Formula; Space group; System; Theory; Remark; Result
one rhenium atom on an unsupported InSe monolayer with one selenium vacancy on the upper side; -; -; r²SCAN+rVV10; "not checked against measurements; a trap on the path costs more to leave; from below, a trap on the path costs more to leave; assumes that the spin changes freely; leaving the opening costs more"; "through-sheet diffusion barrier from above, starting at the landing site 1.20 eV; crossing barrier from the lower face to the upper face, with the landed adatom as initial state 0.80 eV"
clean W(110); -; C atom (bonded to 2 H and 2 C, and to W of the surface) of intact adsorbed tricarbonyl(1,3-cyclohexadiene)ruthenium, surface concentration Γ = 0.88 nm⁻²; PBEsol ΔSCF on r²SCAN+rVV10 geometries; "not checked against measurements; partly dissociated, with a bond stretched by over 18%"; core-level C 1s binding-energy shift (relative to C bonded to 2 H and 2 C in gaseous Ru(chd)(CO)3, after adding the adsorbate-free surface's work function) -0.63 eV
H3O⁺-mediated Si–N hydrolysis in the SiN_x cluster model Si(OH)3-NHSiH3 in aqueous acid; -; no added explicit water, 1 mol L⁻¹ etchant, associative reaction path; r²SCAN-D4/SMD//B3LYP-D4; "this method missed its lab check; the change with temperature is unreliable; with so few waters the barrier may be far off; ωB97M-V's Si-N barriers are far below those from measured etch rates"; "per-bond log10 TST rate (rate in s⁻¹) for 1 M etchant at T = 80 °C 4.8; per-bond log10 TST rate (rate in s⁻¹) for 1 M etchant at T = 160 °C 6.3"
gaseous AlCl2(OMe); -; name: dichloro(methoxo)aluminium; binary-encounter-Bethe (BEB) theory on G0W0 levels//ωB97X-D3(BJ); not checked against measurements; "ionization rate constant K_iz for Maxwellian electrons at T_e = 2 eV 1.9e-16 m³/s; ionization rate constant K_iz for Maxwellian electrons at T_e = 3 eV 2.1e-15 m³/s; ionization rate constant K_iz for Maxwellian electrons at T_e = 5 eV 1.6e-14 m³/s; ionization rate constant K_iz for Maxwellian electrons at T_e = 10 eV 9.1e-14 m³/s"
Ge_3≡Ge• plus OH near the Ge(001) interface with Al2O3; -; 0.3 Å deep in Ge, interface 1, top Al2O3/Ge(001) interface; HSE; "one site in one model; the passivant also bonds to other atoms"; M_tot (spin) for charge state 0 0.00 μ_B
near-interfacial V_O defect with one H atom added, a-HfO2 on a-Al2O3; -; within non-crystalline Al2O3, 1.9 Å from interface no. 1; r²SCAN; "one site in one model; a lower structure may be missing; the passivant doesn't stay bonded at the defect; not checked against measurements"; "binding energy with respect to atomic H (positive = exothermic binding), q = +2 → +2 0.93 eV; binding energy of H relative to a free H atom (positive if bound), Fermi level at the VBM of amorphous HfO2 4.72 eV"
GaAs; F-43m; interstitial H at the Ga core of the vacancy-type Frank partial dislocation, b = 1/3⟨111⟩, line direction ⟨110⟩, stacking fault on (111), lowest-energy core structure found, one defect per 16.0 Å of dislocation line; HSE06 on r²SCAN geometries; "the same calculation in r2SCAN missed its lab check in Si; includes the potential of a charged line, which depends on the cell"; "dislocation binding energy for a Fermi level 0.1 eV above the valence band maximum, positive if attractive 1.32 eV; dislocation binding energy for a Fermi level 1.22 eV above the valence band maximum, positive if attractive 1.58 eV"
In-Ga-Zn oxide (amorphous, 5:1:6 metal atomic ratio); -; "O atom (bonded to 2 In and 2 Zn; 3.21 Å from the defect) at interstitial H (charge -1; as H on metal; nearest metals Zn at 1.7 Å, Zn at 1.9 Å, In at 2.3 Å, Zn at 2.5 Å and Zn at 3.1 Å)"; HSE06 on r²SCAN geometries; "such values missed their lab check; a learned potential made the glass; usually not the lowest form at this charge; includes a lasting rearrangement of the glass"; NQCC C_Q for ¹⁷O -1.28 MHz
parallel GaSe homobilayer undergoing a sliding-induced stacking transition from AbbA BccB to AbbA CaaC; -; biaxial strain of -2%, stacking sequence read from the bottom up, capital letters denote anions; LDA; not checked against measurements; "lattice parameter fixed to that of the isolated monolayer at the same strain 3.632 Å; change in the electrostatic potential rise from the vacuum below to the vacuum above 58.0 mV; switchable 2D polarization (half the absolute change in out-of-plane dipole moment per unit area) 0.257 pC/m; activation energy for interlayer sliding 12.55 meV per unit cell; interlayer slip barrier per unit interface area 1.099 meV/Å²; max. interlayer shear stress 268 MPa"
α-Al2O3; -; N_O-Ca_Al, charge 0, C1 symmetry, atom: the defect's N, with 1 O, 3 Al and 1 Ca as neighbours; r²SCAN; -; "on-site force constant along the stiffest axis (all other atoms fixed) 30.2 eV/Å²; intermediate principal value of the onsite force-constant tensor Φ_ii (all other atoms clamped) 23.7 eV/Å²; self-force constant along the softest principal axis with the rest of the lattice frozen 22.1 eV/Å²"
monoclinic ZrO2; -; Ti_Zr-La_Zr, charge 0, spin 1/2, about C1 symmetry, nucleus: Zr with 7 O at 2.02 to 2.36 Å, 2.18 Å from the atom with the most spin; HSE; a lower, rearranged state exists; "C_Q(⁹¹Zr) -41.2 MHz; η 0.25; net spin within the atom's Voronoi cell -0.016 electrons; s contribution to the site's PAW-sphere spin magnetisation -0.003 electrons; atomic p spin population ρ_p (PAW sphere) -0.001 electrons; integrated d spin density inside the atomic PAW sphere -0.012 electrons"
gaseous GaCp; -; name: (cyclopentadienyl)gallium; G0W0@ωB97X-D3(BJ)//ωB97X-D3(BJ); not checked against measurements; "binding energy of occupied level 2, counted from the highest, with levels of like energy grouped 9.1 eV; binding energy of occupied level 3, counted from the highest, with levels of like energy grouped 13.1 eV; binding energy of occupied level 4, counted from the highest, with levels of like energy grouped 13.7 eV; binding energy of occupied level 5, counted from the highest, with levels of like energy grouped 14.4 eV; binding energy of occupied level 6, counted from the highest, with levels of like energy grouped 17.5 eV; binding energy of occupied level 7, counted from the highest, with levels of like energy grouped 18.0 eV"
diamond cubic Si; -; Ta_i center, net charge: +2, number of unpaired electrons: 3; GGA-PBEsol; -; "Ta–Si distance to the 4 nearest Si neighbors 2.49 Å; Ta–Si stretching force constant for the 4 nearest Si neighbors 7.7 eV/Å²; Ta–Si distance (5th to 10th nearest Si atoms) 2.77 Å; Ta–Si stretching force constant for the 5th to 10th nearest Si atoms 3.1 eV/Å²"
As2Se3 glass; -; one triplet O2 molecule, most favorable site in one cell, center to nearest glass atom 2.79 Å before insertion, shortest contact after insertion 2.81 Å for O–As; r²SCAN+rVV10; "not checked against measurements; a learned potential made the glass; the search can miss sites where the gas takes an electron or reacts"; "solution energy E_sol (gas-phase reference, negative = bound) -0.13 eV; ZPE correction to the solution energy 0.02 eV"
Mo(111) with one top-layer Mo atom replaced by Zr; -; -; r²SCAN+rVV10 on rescaled rev-vdW-DF2 geometries; the same calculation in rev-vdW-DF2 missed its lab check on pure metals; "substitutional energy of Zr at the Mo site (μ_Zr and μ_Mo from the pure solids) -1.10 eV; segregation energy relative to the equivalent site 5.2 Å below the surface (negative if this site is favored) -1.24 eV"
amorphous In-Zn oxide (In:Zn = 1:1); -; "O atom (neighbours Zn at 2.04 Å (which has 4 O), Zn at 2.05 Å (4 O), Zn at 2.07 Å (4 O), In at 2.07 Å (4 O); 2.31 Å from the defect) at an O vacancy (charge +2; the missing O was bonded to 2 In and 2 Zn; nearest metals In at 2.1 Å, In at 2.2 Å, Zn at 2.4 Å, Zn at 2.7 Å and Zn at 3.3 Å), 1 eV broadening, energy scale calibrated to ZnO's measured peak"; r²SCAN with half a core hole; "not checked against measurements; a learned potential made the glass"; "X-ray absorption cross-section σ at O K-edge peak 1 of 3 1.15 Mb; O K-edge XANES peak height (absolute cross section, 2nd of 3 peaks) 0.86 Mb; O K-edge XAS peak height (absolute cross section, 3rd of 3 peaks) 0.49 Mb"
Sb-site-doped InSb (F-43m) with 2.3×10²⁰ Te atoms per cm³ (1.56% of that sublattice); -; regular array of uncharged dopant atoms, r2SCAN+rVV10-optimized cell of the undoped host, spin-orbit effects omitted; r²SCAN; the same calculation in HSE06 missed its lab check; calculated doping-induced band gap change between the host-like band edges -0.007 eV
cubic Y2O3; Ia-3; F on O's site next to Si on Y's site, in its lowest form at each charge; DD-r²SCAN; not checked against measurements; "defect relaxation volume for q = 0 -2.5 Å3; (dE_f/dε_∥)_min over orientations, (001) biaxial strain, tension positive, q = 0 4 meV/%; maximum dE_f/dε over defect orientations for biaxial tensile strain in the (001) plane, charge state 0 48 meV/%; strain derivative of the defect formation energy for uniaxial stress along [110] (tensile strain positive), charge state 0, minimum over defect orientations -65 meV/%; rate of change of the formation energy with uniaxial-stress tensile strain along [110], q = 0, highest value over orientations 103 meV/%"
aqueous cleavage of the Si-O bond of Si(OH)3-OB(OH)2 (a cluster model of borosilicate glass) by OH⁻ with N(CH3)4⁺; -; 3 extra explicit H2O, [preassociated etchant] = 1 M, associative mechanism; ωB97M-V/SMD//B3LYP-D4; this method missed its lab check; "ΔE_el(separated reactants → reactant complex) -108.8 kJ mol⁻¹; ΔE_el(separated reactants → TS1, Si–O formation + 2 H transfers) -52.4 kJ mol⁻¹; electronic energy of the adduct intermediate relative to the separated reactants -97.8 kJ mol⁻¹; relative electronic energy of TS2 (Si-O scission, separated reactants as zero) -69.4 kJ mol⁻¹; relative electronic energy of the product complex (separated reactants set to zero) -104.9 kJ mol⁻¹"
gaseous CoI3; -; name: cobalt triiodide; binary-encounter-Bethe (BEB) theory on G0W0 levels//ωB97X-D3(BJ); not checked against measurements; "total electron ionization cross section at 70 eV 19.1 Å²; total electron ionization cross section at 100 eV 17.8 Å²; total electron ionization cross section at 200 eV 13.6 Å²; total electron ionization cross section at 500 eV 7.86 Å²; total electron ionization cross section at 1000 eV 4.77 Å²"
NH2/NH-terminated β-Si3N4(0001) (6.0 NH2/nm², 6.0 NH/nm²); -; "etch step (*N)SiF3 + H2S(g) → *NH + SiF3(SH)(g) (H2S breaking the last Si-N back bond; once the site has reacted with 2 HF; the site also has a dative bond), A_cell = 1.50 nm²"; HSE06-D3(BJ)//r²SCAN+rVV10 with a ωB97M-V cluster correction; "not checked against measurements; other bonds change too; the reference surface relaxed to a lower form"; "overall reaction energy (isolated reactants to isolated products) 0.43 eV; E(adsorbed products) − E(separated reactants) -0.41 eV; desorption energy of the gas-phase product 0.85 eV"
gaseous C2H5Cl; -; name: chloroethane; binary-encounter-Bethe (BEB) theory on G0W0 levels//ωB97X-D3(BJ); this method missed its lab check; maximum total ionisation cross section by electron impact 9.40 Å²
gas-phase reaction Mo(cyclo[CH2CHCHCHCHCHCH])(CO)2 + Si(CH3)(OSiH3)3 → Mo(cyclo[CH2CHCHCHCHCHCH])(Si(OSiH3)3)(CH3)(CO)2; -; "second reactant: a molecular model of a methyl; surface modeled: a low-k organosilicate"; PBE0-D3(BJ)//ωB97X-D3(BJ); not checked against measurements; enthalpy of activation at 298 K (singlet pathway, from separated reactants) 8.0 kJ mol⁻¹
rutile TiO2; P42/mnm; Ru on Ti's site, net spin 2 μB at charge +2 and 3 μB at charge +1; HSE; "depends on the cell's size; the host also self-traps holes; such energies were too low in their lab check"; vertical photoionization energy for hole emission from charge state +2 1.47 eV